Calculated properties

- FrBr2 [C2/m]: PBEsol (remark: without LO-TO splitting) highest optical phonon frequency at Γ 220 1/cm
- Na2AgAuF4 [Pm]: PBEsol V/N 13.8 Å^3/atom
- Cs4AgAuPAs [Cm]: PET-MAD-S 1.6 (machine-learned potential) bulk elastic modulus 18 GPa
- Ru2CdAl3 [Cmmm]: LDA V/N 14.1 Å^3/atom
- CaRuO4 [I41/a]: HSE06 softest optical mode frequency at q = 0 (negative if unstable) 89.80 1/cm
- NbRh [P4/mmm], +1.6% biaxial strain in the (100) plane: LDA N(E) within ~0.2 eV of EF 0.824 states/eV per atom, average band velocity magnitude at EF 6.174 10⁵ m/s, strain-induced change in total energy 10.32 meV atom⁻¹, average in-plane stress (σxx + σyy)/2 (tensile > 0) 7.103 GPa
- TiAlH6 [R-3]: HSE06 (remark: doubtful: a missing or small moment may come from starting with too little spin, or none) softest optical mode frequency at q = 0 (negative if unstable) -358.3 1/cm
- Na2TlNbO4 [I-42m], -3% biaxial strain in the (001) plane: PBEsol0 calculated energy gap 5.03 eV
- Zn2Ge [Fm-3m]: WC bulk elastic modulus 72 GPa
- In7As5Sb2 [I-4m2]: vdW-DF3-opt1 (remark: doubtful: it includes the strain energy of another functional's geometry) formation energy from the elements -0.14 eV/atom
- LaCu4In2 [I4/mmm]: PBEsol V/N 17.3 Å^3/atom
- RbBe4As3 [P4/mmm], on the lattice of KBe4As3: HSE06 calculated minimum direct band gap 1.441 eV
- Rb2MnI4 [I4/mmm], -0.75% biaxial strain in the (001) plane: optB86b-vdW+U net magnetic moment μ 0.00 Bohr magnetons per atom
- Sr2MgZn [P4/mmm]: HISS bulk elastic modulus 21 GPa
- TiPd7 [Fm-3m], +3% biaxial strain in the (001) plane: GFN1-xTB (tight binding) softest optical mode frequency at q = 0 (negative if unstable) 26.84 1/cm
- HfPtSi [Imm2]: r2SCAN N(E) within ~0.2 eV of EF 0.494 states/eV per atom, relative total energy (F-43m phase taken as zero) 18.82 meV atom⁻¹